First-principles data

According to r2SCAN+rVV10, the reaction Se-Se + HCl → Se-Cl + H-Se of one molecule with one Se-Se bond in amorphous GeSe2 (at one 2.35 Å bond picked as typical, with the attacked Se bonded to 1 Se and 1 Ge, and the leaving Se to 1 Se and 1 Ge at an angle of 96° to the bond, at the transition state) (remark: a learned potential made the glass; other bonds change too; the highest of 2 saddles; the attacked bond doesn't fully break) has a QTAIM charge of the attacked Se center of 0.15 e, a q_Bader(leaving Se) of -0.33 e, a QTAIM charge of the molecule's Cl atom of -0.48 e and a net atomic charge of the transferred H from Bader analysis of 0.06 e.